Simulation summary

When silver incorporated on the aluminum sublattice (Ag(Al)) in ordered Ga₀.₇₅Al₀.₂₅P (P4̄3m) (ordered compound, μi set to the pure elements) is calculated with rev-vdW-DF2 with HSE06 band edges (remark: not checked against measurements), the defect formation energy at mid-gap is 2.81 eV and the ground-state defect charge for EF − EV = Eg/2 is -2 e.
When Au_3/TiO₂(110) (rutile, clean surface) (minimum-energy piled-up or vertical arrangement) is calculated with r2SCAN+rVV10 (remark: depends on the slab's thickness), the shortest Au-Au bond length in the cluster is 2.55 angstrom, the d_min to surface O is 2.10 angstrom, the Q_Bader of the cluster is 0.55 e, the net Hirshfeld spin moment of the cluster is 0.0 Bohr magnetons and the E_adh, frozen free-cluster reference (positive = bound) is 2.94 eV.